{"compound": "PbSnCl4", "space_group": "R-3m", "method": "MACE-MPA-0 (machine-learned potential)", "remark": "without LO-TO splitting", "top zone-centre optical mode [cm^-1]": 203}
{"compound": "In3GaAl3Sb7", "space_group": "R3m", "method": "MACE-MPA-0 (machine-learned potential)", "remark": "without LO-TO splitting", "top zone-centre optical mode [cm^-1]": 283}
{"compound": "ZrTaC2", "space_group": "P4/mmm", "method": "DFT-PBEsol", "remark": "without LO-TO splitting", "top zone-centre optical mode [cm^-1]": 639}
{"compound": "Si2GeSn", "space_group": "P3m1", "system": "at 2 GPa", "method": "MACE-MPA-0 (machine-learned potential)", "remark": "without LO-TO splitting", "top zone-centre optical mode [cm^-1]": 413}